Computed values

ωB97X-D3(BJ) predicts that gaseous Si(SiH3)F3⁻ (doublet, anion of: trifluoro(silyl)silane) (remark: the ion is at best metastable) has a largest F-Si-Si angle (at the central atom) of 150 degrees.